First-principles data

| Formula | Symmetry | Case | experimental value | Method | Remark | Result |
|---|---|---|---|---|---|---|
| NbMnRh6 | P4/mmm | neutral Rh-on-Mn antisite, 32-atom cell | - | DFT-PBEsol | - | density of states within about 0.4 eV of the Fermi level 0.974 states/eV per atom; spin polarisation near the Fermi level 15.36 %; net spin moment of the cell 9.883 μB; largest spin moment on one atom 3.303 μB |
| Cu2ZnSnO4 | Pmm2 | Al substituting for Zn, 1 in 4 | - | HSE12s | - | net spin moment of the cell 3 μB; largest spin moment on one atom 0.790 μB |
| Ti2Pd2InSb | Fdd2 | Sn substituting for In, 1 in 4 | - | DFT-PBEsol | - | substitution energy -0.26 eV |
| TlHF2 | - | (100) film, about 9 Å thick (on the ordered crystal's own axes), with Br for the outermost F | - | hybrid DFT (HSE06) | - | electron affinity 4.41 eV |
| RuCuAl$_{2}$ (110) | No. 225 | 10.5 Å thick film | - | r2SCAN+SOC | - | density of states within about 0.2 eV of the Fermi level 0.400 states/eV per atom |
| Li$_{2}$MgTiO$_{4}$ | No. 119 | neutral antisite Ti on the Mg sublattice, supercell of 40 atoms | - | DFT (r2SCAN) | - | mean outward shift of the defect site's first shell of neighbours -0.083 Å; largest shift of a host atom 0.098 Å |
| Au$_{4}$Cu$_{5}$Zn (110) | No. 12 | 11.2 Å thick film | - | DFT (r2SCAN) | - | density of states within about 0.2 eV of the Fermi level 0.311 states/eV per atom |
| HfTi$_{5}$N$_{4}$O$_{6}$ | No. 8 | vanadium at the Ti position (site 2 of 5), 1 in every 15 substituted | - | GW (G₀W₀@r2SCAN) | doubtful | calculated widest gap near the Fermi level 1.372 eV |
| Fe$_{5}$Ni$_{6}$Ge | - | thin film exposing the (001) face, ca. 10 Å thick, in the ordered crystal's own setting, outermost Fe sites occupied by Mn | - | DFT (r2SCAN) | - | density of states within about 0.2 eV of the Fermi level 0.594 states/eV per atom; spin polarisation near the Fermi level -51.02 %; largest spin moment on one atom 4.169 μB |
| AuSnBi (110) | No. 216 | 9.7 Å thick film | - | vdW-DF-C09 | - | calculated band gap 0.00 eV |
| Pt$_{2}$Te$_{3}$ | No. 12 | Ag at the Pt position (next to 6 Te), 1 in every 12 substituted | - | r2SCAN+D3(BJ)-ATM | doubtful: it includes the strain energy of another functional's geometry | substitution energy 1.79 eV |
| Sc$_{4}$AsSb$_{2}$Bi | No. 10 | - | - | r2SCAN+SOC | - | density of states within about 0.4 eV of the Fermi level 0.177 states/eV per atom |
| Tl$_{2}$CdGeS$_{4}$ (001) | No. 121 | 13.0 Å thick film | - | DFT (r2SCAN) | doubtful | work function 5.61 eV |
| AlSnO$_{3}$ | No. 162 | Cd at the Al position, 1 in every 6 substituted | - | WC | doubtful: it includes the strain energy of another functional's geometry | substitution energy 7.68 eV |
| Y$_{3}$NiAl$_{3}$Ge$_{2}$ (10$\bar{1}$0) | No. 189 | 11.9 Å thick film | - | DFT (r2SCAN) | - | work function 3.05 eV |
| ZnWF6 | R-3 | - | - | DFT (r2SCAN) | - | density of states within about 0.4 eV of the Fermi level 1.005 states/eV per atom |
| FeNi6 | R-3 | - | - | DFT (r2SCAN) | - | lattice constant a 6.542 Å; lattice constant c 6.064 Å; density 9.043 g/cm³; mean distance to the nearest neighbour 2.453 Å; shortest distance between two atoms 2.450 Å |
| Y$_{2}$Sc$_{2}$GeBiTe$_{2}$ | No. 10 | - | - | hybrid DFT (HSE06) | - | formation energy -1.23 eV/atom |
| InAlSe2 | P-1 | (010) surface, 15.1 Å film | - | HISS | - | ionization potential 5.53 eV |
| In$_{2}$Si$_{2}$O$_{7}$ | No. 12 | Rh at the Si position, 1 in every 6 substituted | - | mTASK | - | net spin moment of the cell 1 μB; largest spin moment on one atom 0.601 μB |
| MnFeAl$_{2}$ (100) | No. 119 | 7.2 Å thick film | - | PBEsol+DMFT | - | largest lasting moment of a d shell in the paramagnet 3.487 μB; largest instantaneous moment of a d shell 3.628 μB |
| Ti$_{2}$PdNi$_{2}$ | No. 127 | - | - | EAM (force field) | without LO-TO splitting | highest zone-center phonon 346 cm-1 |
| CdGa2GeN4 | I-42m | - | - | DFT (r2SCAN) | - | shear modulus (Hill average) 91.02 GPa; Young's modulus (Hill average) 233.6 GPa; elastic constant C11 261.5 GPa; elastic constant C12 139.3 GPa; elastic constant C13 146.0 GPa; elastic constant C33 233.1 GPa |
| AlGa$_{4}$N$_{3}$As$_{2}$ | No. 1 | - | - | hybrid DFT (HSE06) | - | energy of mixing from Al5N3As2 and Ga5N3As2 in the C2 structure -18.18 meV/atom |
| MgBeSe2 | I-42d | (110) surface, 4.0 Å film | - | MS1 | doubtful: it includes the strain energy of another functional's geometry | surface energy 0.38 J/m2 |
| SrMgSe2 | R-3m | - | - | DFT (r2SCAN) | - | formation energy -1.86 eV/atom |
| WMoGeSi$_{3}$ | No. 123 | neutral vacant Ge site, supercell of 48 atoms | - | hybrid DFT (HSE06) | - | density of states within about 0.4 eV of the Fermi level 0.220 states/eV per atom |
| LaTa$_{2}$N$_{4}$ | No. 63 | neutral vacant N site (next to 2 Ta), 42-atom supercell, elemental reference states | - | hybrid DFT (HSE06) | doubtful: it includes the strain energy of another functional's geometry | formation energy 2.98 eV |
| Fe$_{2}$Pd$_{3}$Pt$_{3}$ | No. 69 | - | - | vdW-DF-cx | not the ground state | density of states within about 0.4 eV of the Fermi level 1.059 states/eV per atom; spin polarisation near the Fermi level -43.02 %; largest spin moment on one atom 3.270 μB |
| tetragonal WO$_{3}$ | No. 130 | - | WO3 (phase not stated): band gap 2.8 eV (indirect, approximate) | PBE0 | - | calculated widest gap near the Fermi level 2.759 eV; calculated gap between filled and empty levels 2.759 eV |
| HfNb$_{2}$N (100) | No. 129 | 8.1 Å thick film | - | mBEEF | - | work function 3.43 eV |
| TiNb$_{2}$Mo$_{5}$ | No. 139 | - | - | PET-OMAD-S (machine-learned potential) | - | formation energy -0.10 eV/atom |